According to rev-vdW-DF2, the dissociation step *Ru(CH3)(CO)2 → *Ru(CH3)(CO) + *CO on the (0001) facet of Ru (remark: this method puts whole depositions too far uphill) has a ΔE of reaction with adsorbates at infinite separation of -0.21 eV.